Calculated properties

| crystal | space group | functional | energy of formation [eV per atom] |
|---|---|---|---|
| TlZnInI4 | P2_1/m | r²SCAN+rVV10 | -0.6 |
| MnPdTiSe4 | Cm | r2SCAN | -0.8 |
| Sc8CO3N3 | R-3m | r2SCAN | -2.3 |
| Na2PbNpBr8 | P2/m | r²SCAN+U | -1.5 |
| ScCo2Ga | Fm-3m | r2SCAN | -0.3 |
| RbMgSbSe3 | P2_1/m | r²SCAN+rVV10 | -1.0 |
| LaMgAg4Al2 | R-3m | r2SCAN | -0.2 |
| La2Rh4PtAs3 | P-4m2 | r2SCAN | -0.9 |
| Ca11GaSb9 | Iba2 | r²SCAN+rVV10 | -1.2 |
| CsAcGeS4 | P2_1/m | r²SCAN+rVV10 | -1.6 |
| NbRhTe4 | Pmn2_1 | r²SCAN+rVV10 | -0.5 |
| CsCoUS3 | Cmcm | r²SCAN+rVV10 | -1.5 |
| HfCu4Sn | F-43m | r2SCAN | 0.0 |
| Na3Cr2TiTe6 | C2/m | r²SCAN+rVV10 | -0.8 |
| LaVO4 | I4_1/a | r2SCAN | -3.3 |
| Y3ScSe6 | R-3 | r²SCAN+rVV10 | -2.1 |